DFT results

When scandium gallium oxide (ScGaO3) (space group R3c, #161) is calculated with GLLB-SC, the theoretical lowest direct bandgap is 6.480 eV.
When KNaGeF6 (space group F-43m, #216) ((001) plane strained biaxially by -0.5%) is calculated with GGA-PBE, the crystallographic density D_x is 2.918 g/cm³, the nearest-neighbor distance averaged over all atoms is 2.007 Å, the shortest Na–neighbor distance in the first coordination shell is 2.291 Å, the maximum distance from Na to its first-shell neighbors is 2.323 Å and the (001) out-of-plane strain is 0.321 %.
We ran PET-OMAD-S+D3(BJ) (machine-learned potential) on Sc2SeTe2 (space group R3m) and found that its elastic stiffness coefficient c44 is 21.79 GPa and its Poisson's ratio ν_H in the Hill approximation is 0.240.
We ran AM05 on B2AlAs3 (space group Imm2) and found that its theoretical band gap is 0.38 eV.
When Hf2TiSiO8 (space group I-4m2, #119) ((001) plane strained biaxially by +2%) is calculated with HSE06, the theoretical lowest direct bandgap is 5.708 eV.
We ran GGA-PBEsol on bromellite (beryllia) (+1.6% uniaxial deformation along [0001]) and found that its unit cell dimension a is 2.690 Å, its lattice constant c is 4.448 Å, its crystallographic density D_x is 2.981 g/cm³, its nearest-neighbor distance averaged over all atoms is 1.648 Å, its shortest O–neighbor distance in the first coordination shell is 1.648 Å and its maximum distance from O to its first-shell neighbors is 1.673 Å. In the lab, unstrained BeO (alpha, P63mc) shows a = 2.698, c = 4.377 Å (298 K). In the lab, unstrained BeO (α, P63mc) shows a density of 3.01 g/cm³.
We ran PET-OMAD-S+D3(BJ) (machine-learned potential) on H2SO3 (space group P1, #1) and found that its volume per atom is 10.9 Å³/atom.
When ordered W0.6Mo0.4N (space group P-6m2, #187) (ε = +1.6% along [11-20], all other strain components zero) is calculated with GGA-PBEsol, the nearest-neighbor distance averaged over all atoms is 2.166 Å, the shortest N–neighbor distance in the first coordination shell is 2.149 Å and the maximum distance from N to its first-shell neighbors is 2.231 Å.
When TaCoAl2 (space group Fmmm) (-1.6% uniaxial strain along [010]) is calculated with GGA-PBEsol, the maximum distance from Al to its first-shell neighbors is 2.757 Å and the average lateral strain is 0.432 %.
When HfPt3S8 (space group C2/m) (on the lattice of HfPt3Se8) is calculated with PBE+D3(BJ) (remark: doubtful), the harmonic mean of the directional hole effective masses is 1.652 m_e.
When hafnium titanium carbide (HfTi2C3) (space group C2/m, #12) (-2% uniaxial deformation along [100]) is calculated with PET-MAD-S 1.6 (machine-learned potential), the volume per atom is 10.9 Å³/atom.
We ran r2SCAN+rVV10 on TaMoPt2Se8 (space group P-6m2) (+0.8% uniaxial strain along [1-100]) and found that its average lateral strain is -0.200 %.
When Pb2Pd3Ga intermetallic (space group R-3m, #166) is calculated with GGA-PBE, the DOS within ~0.2 eV of E_F is 0.590 states/eV per atom.
We ran GGA-PBEsol on ordered SnS0.5Te0.5 (space group Pm, #6) (constrained to the Ge2STe lattice) and found that its nearest-neighbor distance averaged over all atoms is 2.751 Å and its average distance from the Sn site to its first coordination shell is 2.739 Å.
When NbAg (space group Pm-3m) is calculated with r2SCAN+rVV10, the heat of formation is 0.56 eV/atom.
We ran PBE+D3(BJ) on Hf2S2TeSe (space group P3m1, #156) ((0001) plane strained biaxially by +1.2%) and found that its volume per atom is 24.4 Å³/atom.
We ran GGA-PBEsol on Pb2ZnSSe2 (space group Cm) (remark: doubtful) and found that its harmonic mean of the directional hole effective masses is 0.542 m_e.
When RhCo intermetallic (space group P-6m2, #187) is calculated with GGA-PBE, the unit cell dimension a is 2.657 Å, the lattice constant c is 4.198 Å, the crystallographic density D_x is 10.47 g/cm³, the nearest-neighbor distance averaged over all atoms is 2.600 Å and the d_min(Rh–any atom) is 2.600 Å.
When Ruddlesden-Popper Sr2ZrO4 (space group I4/mmm) (-1.6% uniaxial strain along [001]) is calculated with WC, the theoretical band gap is 3.00 eV.
We ran LDA on vanadium niobium tantalum oxide (VNb2TaO8) (space group P2/m, #10) ((100) plane strained biaxially by -1.5%) and found that its DOS within ~0.4 eV of E_F is 0.487 states/eV per atom, its spin polarization near the Fermi level is 28.04 % and its largest local magnetic moment (spin contribution) is 1.596 Bohr magnetons.
We ran CHGNet 0.3.0 (machine-learned potential) on WMoO6 (space group Amm2) (+1% biaxial strain in the (001) plane) and found that its lowest zone-center optical phonon frequency (negative if imaginary) is -40.26 1/cm.
When LiZn (space group I41/amd) is calculated with GGA-PBE, the theoretical band gap is 0.00 eV.
We ran PBEsol0 on ordered Al0.75Ga0.25Sb (space group P-43m, #215) (constrained to the Al3GaBi4 lattice) and found that its theoretical band gap is 1.60 eV.
When CuSiSb2 (space group P4/mmm) (at 6 GPa) is calculated with PW91+SOC, the volume per atom is 19.2 Å³/atom.